First-principles data

clean W(110) surface, tetrakis(dimethylamido)molybdenum adsorbed on a full inhibitor layer of (dimethylamino)trimethylsilane (bound by SiMe3(NMe2) → SiC5H14N* + ½ H2; 2.0 per nm²), less one molecule per cell,, cell footprint 1.48 nm² by r2SCAN+rVV10 (remark: not checked against measurements) => molecular adsorption energy (negative if bound) -3.04 eV
OH-terminated amorphous Al₂O₃ (7.2 OH nm⁻²), H2 adsorbed on a full inhibitor layer of trichloro(propyl)silane (bound by Si(nPr)Cl3 + H* → SiC3H7Cl2* + HCl; 2.7 per nm²), cell footprint 1.11 nm² by HSE06-D3(BJ)//r2SCAN+rVV10 (remark: r2SCAN+rVV10 missed its lab check on layers' densities and losses; one patch of a glass that a learned potential made; the slab has a lower form) => molecular adsorption energy (negative if bound) -0.13 eV
methylated amorphous SiO2 (a model of SiOCH), with 2.8 Si-CH3 and 1.4 OH per nm², bis(cyclopentadienyl)ruthenium adsorbed on a full inhibitor layer of bis(dimethylamino)dimethylsilane (bound by SiMe2(NMe2)2 + H* → SiC4H12N* + C2H7N; 0.7 per nm²), 1.45 nm² cell by rev-vdW-DF2//r2SCAN+rVV10 (remark: not checked against measurements; one patch of a glass that a learned potential made; the slab may have a lower form) => molecular adsorption energy (negative if bound) -0.57 eV
clean TiN(100) surface, 3-hexyne adsorbed, cell footprint 1.16 nm² by rev-vdW-DF2//r2SCAN+rVV10 (remark: not checked against measurements) => molecular adsorption energy (negative if bound) -0.75 eV
amorphous Si3N4 with 4.3 NH2 and 4.3 NH per nm², trimethoxy(propyl)silane adsorbed, 1.16 nm² cell by optB88-vdW//r2SCAN+rVV10 (remark: not checked against measurements; one patch of a glass that a learned potential made; the slab has a lower form) => molecular adsorption energy (negative if bound) -1.10 eV
bare Cu(111), RuO4 adsorbed on a full inhibitor layer of diethyl sulfide (bound by Et2S → C4H9S* + ½ H2; 2.7 per nm²), less one molecule per cell,, 1.48 nm² cell by rev-vdW-DF2//r2SCAN+rVV10 (remark: not checked against measurements) => molecular adsorption energy (negative if bound) -2.95 eV
clean Mo(110) surface, Mo(CO)6 adsorbed on a full inhibitor layer of ethanethiol (bound by EtSH → C2H5S* + ½ H2; 5.9 per nm²), less one molecule per cell,, cell footprint 1.54 nm² by r2SCAN+rVV10 (remark: not checked against measurements) => molecular adsorption energy (negative if bound) -0.35 eV
OH-terminated amorphous InGaZnO₄ (6.9 OH nm⁻²), bis(ethylcyclopentadienyl)ruthenium adsorbed on a full inhibitor layer of butanethiol (bound by BuSH + OH* → C4H9S* + H2O; 5.2 per nm²), less one molecule per cell,, cell footprint 1.16 nm² by rev-vdW-DF2//r2SCAN+rVV10 (remark: not checked against measurements; one patch of a glass that a learned potential made; the slab has a lower form) => molecular adsorption energy (negative if bound) -0.65 eV
clean TiSi₂(001) with the C54 structure, bis(tert-butylimido)bis(dimethylamido)molybdenum adsorbed, cell footprint 1.57 nm² by rev-vdW-DF2//r2SCAN+rVV10 (remark: not checked against measurements; includes a rearrangement of the surface; the adsorbed molecule has a nearly broken bond; the slab has a lower form) => molecular adsorption energy (negative if bound) -3.39 eV
amorphous MoO₃ with 4.1 × 10¹⁴ OH/cm² (model of Mo native oxide), HfCl4 adsorbed on a full inhibitor layer of aniline (bound by aniline + OH* → C6H6N* + H2O; 2.7 per nm²), less one molecule per cell,, cell footprint 1.46 nm² by optB88-vdW//r2SCAN+rVV10 (remark: not checked against measurements; one patch of a glass that a learned potential made) => molecular adsorption energy (negative if bound) -1.40 eV
amorphous Ta₂O₅ at 4.7 OH per nm² with surface O-MoF₅* formed via O-H* + MoF₆ → O-MoF₅* + HF, H2 adsorbed, cell footprint 1.27 nm² by HSE06-D3(BJ)//r2SCAN+rVV10 (remark: not checked against measurements; one patch of a glass that a learned potential made; the precursor's own reaction is doubtful; the slab has a lower form) => molecular adsorption energy (negative if bound) -0.11 eV
clean Ru(0001) surface, HfCl4 adsorbed on a full inhibitor layer of ethanol (bound by EtOH → C2H5O* + ½ H2; 5.7 per nm²), cell footprint 1.57 nm² by optB88-vdW//r2SCAN+rVV10 (remark: not checked against measurements; it binds more strongly between the inhibitors) => molecular adsorption energy (negative if bound) -0.32 eV
Si(100) (2×1) reconstructed surface with every dimer atom capped by one H, HfCl4 adsorbed, cell footprint 1.18 nm² by r2SCAN+rVV10 (remark: not checked against measurements) => molecular adsorption energy (negative if bound) -0.46 eV
clean Co(0001) surface, tricarbonyl(2,3-dimethylbutadiene)ruthenium adsorbed, cell footprint 0.84 nm² by rev-vdW-DF2//r2SCAN+rVV10 (remark: this method missed its lab check on desorption) => molecular adsorption energy (negative if bound) -2.55 eV
OH-terminated amorphous TiO₂ (4.1 OH nm⁻²), bis(ethylcyclopentadienyl)ruthenium adsorbed on a full inhibitor layer of bis(dimethylamino)dimethylsilane (bound by SiMe2(NMe2)2 + H* → SiC4H12N* + C2H7N; 2.0 per nm²), less one molecule per cell,, cell footprint 1.46 nm² by r2SCAN+rVV10 (remark: not checked against measurements; one patch of a glass that a learned potential made) => molecular adsorption energy (negative if bound) -1.01 eV
OH-terminated amorphous HfO₂ (6.7 OH nm⁻²), MoCl5 adsorbed on a full inhibitor layer of bis(dimethylamino)dimethylsilane (bound by SiMe2(NMe2)2 + H* → SiC4H12N* + C2H7N; 1.7 per nm²), cell footprint 1.19 nm² by r2SCAN+rVV10 (remark: not checked against measurements; one patch of a glass that a learned potential made) => molecular adsorption energy (negative if bound) -0.79 eV